Calculated properties

When In3Nb12Sb (#47) is calculated with r2SCAN meta-GGA, the Nb 4d partial density of states at the Fermi level per eV per Nb atom is 1.62, the In 5s partial density of states at the Fermi level per eV per In atom is 0.037, the In 5p partial density of states at the Fermi level per eV per In atom is 0.51, the Sb 5s partial density of states at the Fermi level per eV per Sb atom is 0.037 and the Sb 5p partial density of states at the Fermi level per eV per Sb atom is 0.24.
When Zn3Yb2Ge3 (#12) is calculated with r2SCAN meta-GGA, the Yb 5d partial density of states at the Fermi level per eV per Yb atom is 0.24, the Yb 4f partial density of states at the Fermi level per eV per Yb atom is 1.46, the Zn 3d partial density of states at the Fermi level per eV per Zn atom is 0.009, the Ge 4s partial density of states at the Fermi level per eV per Ge atom is 0.012 and the Ge 4p partial density of states at the Fermi level per eV per Ge atom is 0.26.
We ran r2SCAN meta-GGA on RuNdSi3 (#107) and found that its Nd 5d partial density of states at the Fermi level per eV per Nd atom is 0.28, its Ru 4d partial density of states at the Fermi level per eV per Ru atom is 0.49 and its Si 3p partial density of states at the Fermi level per eV per Si atom is 0.20.
We ran r2SCAN meta-GGA on CuIrRhTa (#216) and found that its Ta 5d partial density of states at the Fermi level per eV per Ta atom is 0.17, its Rh 4d partial density of states at the Fermi level per eV per Rh atom is 0.18, its Ir 5d partial density of states at the Fermi level per eV per Ir atom is 0.16 and its Cu 3d partial density of states at the Fermi level per eV per Cu atom is 0.027.
When Mg3Ag5F12 (#189) is calculated with r2SCAN meta-GGA, the Ag 4d partial density of states at the Fermi level per eV per Ag atom is 1.21 and the F 2p partial density of states at the Fermi level per eV per F atom is 0.19.
When AlTiAu2 (#123) is calculated with r2SCAN meta-GGA, the Au 5d partial density of states at the Fermi level per eV per Au atom is 0.099, the Ti 3d partial density of states at the Fermi level per eV per Ti atom is 1.10 and the Al 3p partial density of states at the Fermi level per eV per Al atom is 0.27.
When AlZn11Sc (#12) is calculated with r2SCAN meta-GGA, the Sc 3d partial density of states at the Fermi level per eV per Sc atom is 0.75, the Zn 3d partial density of states at the Fermi level per eV per Zn atom is 0.006 and the Al 3p partial density of states at the Fermi level per eV per Al atom is 0.24.
We ran r2SCAN meta-GGA on FeZrB4 (#55) and found that its Zr 4d partial density of states at the Fermi level per eV per Zr atom is 0.25, its Fe 3d partial density of states at the Fermi level per eV per Fe atom is 0.84 and its B 2p partial density of states at the Fermi level per eV per B atom is 0.077.
We ran r2SCAN meta-GGA on SnIn3Ti12 (#47) and found that its Ti 3d partial density of states at the Fermi level per eV per Ti atom is 0.98, its In 5s partial density of states at the Fermi level per eV per In atom is 0.025, its In 5p partial density of states at the Fermi level per eV per In atom is 0.30, its Sn 5s partial density of states at the Fermi level per eV per Sn atom is 0.024 and its Sn 5p partial density of states at the Fermi level per eV per Sn atom is 0.19.
We ran r2SCAN meta-GGA on TiNb5Pt2 (P-4m2) and found that its Ti 3d partial density of states at the Fermi level per eV per Ti atom is 0.49, its Nb 4d partial density of states at the Fermi level per eV per Nb atom is 0.93 and its Pt 5d partial density of states at the Fermi level per eV per Pt atom is 0.43.
When BiSc2Te (#57) is calculated with r2SCAN+rVV10, the Sc 3d partial density of states at the Fermi level per eV per Sc atom is 0.85, the Bi 6s partial density of states at the Fermi level per eV per Bi atom is 0.002, the Bi 6p partial density of states at the Fermi level per eV per Bi atom is 0.086, the Te 5s partial density of states at the Fermi level per eV per Te atom is 0.002 and the Te 5p partial density of states at the Fermi level per eV per Te atom is 0.047.
When Ti3CrSe6 (#148) is calculated with r2SCAN meta-GGA, the Cr 3d partial density of states at the Fermi level per eV per Cr atom is 0.47, the Ti 3d partial density of states at the Fermi level per eV per Ti atom is 1.16 and the Se 4p partial density of states at the Fermi level per eV per Se atom is 0.11.
When Tc2Al (I4/mmm) is calculated with r2SCAN meta-GGA, the Tc 4d partial density of states at the Fermi level per eV per Tc atom is 0.72 and the Al 3p partial density of states at the Fermi level per eV per Al atom is 0.12.
When RuBa3N3 (#63) is calculated with r2SCAN meta-GGA, the Ba 5d partial density of states at the Fermi level per eV per Ba atom is 0.16, the Ru 4d partial density of states at the Fermi level per eV per Ru atom is 0.34 and the N 2p partial density of states at the Fermi level per eV per N atom is 0.14.
We ran r2SCAN meta-GGA on AuPt2Sr4 (#166) and found that its Sr 4d partial density of states at the Fermi level per eV per Sr atom is 0.65, its Pt 5d partial density of states at the Fermi level per eV per Pt atom is 0.14 and its Au 5d partial density of states at the Fermi level per eV per Au atom is 0.018.
We ran r2SCAN meta-GGA on Pd9In2Bi (P4/mmm) and found that its Pd 4d partial density of states at the Fermi level per eV per Pd atom is 0.54, its In 5s partial density of states at the Fermi level per eV per In atom is 0.17, its In 5p partial density of states at the Fermi level per eV per In atom is 0.19, its Bi 6s partial density of states at the Fermi level per eV per Bi atom is 0.022 and its Bi 6p partial density of states at the Fermi level per eV per Bi atom is 0.30.
We ran r2SCAN meta-GGA on Pd6Ti5Hf (#65) and found that its Hf 5d partial density of states at the Fermi level per eV per Hf atom is 0.80, its Ti 3d partial density of states at the Fermi level per eV per Ti atom is 1.22 and its Pd 4d partial density of states at the Fermi level per eV per Pd atom is 0.27.
We ran r2SCAN meta-GGA on Cu4Hf3Ge4 (#71) and found that its Hf 5d partial density of states at the Fermi level per eV per Hf atom is 1.01, its Cu 3d partial density of states at the Fermi level per eV per Cu atom is 0.096, its Ge 4s partial density of states at the Fermi level per eV per Ge atom is 0.019 and its Ge 4p partial density of states at the Fermi level per eV per Ge atom is 0.14.
We ran r2SCAN meta-GGA on SrAuAl (P213) and found that its Sr 4d partial density of states at the Fermi level per eV per Sr atom is 0.28, its Au 5d partial density of states at the Fermi level per eV per Au atom is 0.034 and its Al 3p partial density of states at the Fermi level per eV per Al atom is 0.30.
We ran r2SCAN meta-GGA on AcCe5N6 (#12) and found that its Ce 5d partial density of states at the Fermi level per eV per Ce atom is 0.27, its Ce 4f partial density of states at the Fermi level per eV per Ce atom is 1.75, its Ac 6d partial density of states at the Fermi level per eV per Ac atom is 0.34, its Ac 5f partial density of states at the Fermi level per eV per Ac atom is 0.067 and its N 2p partial density of states at the Fermi level per eV per N atom is 0.029.
We ran r2SCAN meta-GGA on Sn2AuHf6 (#189) and found that its Hf 5d partial density of states at the Fermi level per eV per Hf atom is 0.76, its Au 5d partial density of states at the Fermi level per eV per Au atom is 0.10, its Sn 5s partial density of states at the Fermi level per eV per Sn atom is 0.006 and its Sn 5p partial density of states at the Fermi level per eV per Sn atom is 0.16.
We ran r2SCAN meta-GGA on PdLaGeSi (#63) and found that its La 5d partial density of states at the Fermi level per eV per La atom is 0.51, its La 4f partial density of states at the Fermi level per eV per La atom is 0.083, its Pd 4d partial density of states at the Fermi level per eV per Pd atom is 0.18, its Ge 4s partial density of states at the Fermi level per eV per Ge atom is 0.047, its Ge 4p partial density of states at the Fermi level per eV per Ge atom is 0.28 and its Si 3p partial density of states at the Fermi level per eV per Si atom is 0.27.
When W4V3Nb (#123) is calculated with r2SCAN meta-GGA, the Nb 4d partial density of states at the Fermi level per eV per Nb atom is 0.45, the V 3d partial density of states at the Fermi level per eV per V atom is 0.81 and the W 5d partial density of states at the Fermi level per eV per W atom is 0.58.
When Sn2BiTl3Te6 (#12) is calculated with r2SCAN+rVV10, the Te 5s partial density of states at the Fermi level per eV per Te atom is 0.013 and the Te 5p partial density of states at the Fermi level per eV per Te atom is 0.60.